Computed values

## In₂Ga₄AlAuSb₈ (#8)
DFT-PBE results
D_calc: 5.603 g cm⁻³
mean nearest-neighbour distance: 2.712 Å
cell parameter a: 15.39 Å
b lattice parameter: 8.958 Å
c: 8.975 Å
β (conventional cell): 125.2 degrees